{"formula": "the gas-phase dissociation IrI3 → IrI2 + I", "xc": "ωB97M-V//ωB97X-D3(BJ)", "remark": "not checked against measurements; includes a large, rough spin-orbit shift; a ground state's spin is unsure", "bond dissociation energy at 0 K [eV]": 1.20}
{"formula": "monoclinic ZrO₂, space group P21/c, with C substituted on 12.5% of the cation sublattice", "case": "cell and ions relaxed to zero stress, single Zr₂₈C₄O₆₄ SQS cell", "xc": "DFT-LDA", "remark": "not checked against measurements", "shortest edge of the pseudocubic cell [Å]": 5.103, "middle edge of the pseudocubic cell [Å]": 5.155, "longest edge of the pseudocubic cell [Å]": 5.290}